DFT results

RbBr(100) covered by Au(111) | r2SCAN+rVV10 (remark: this method failed a lab check: work of separation) | work of separation: 0.415 J/m²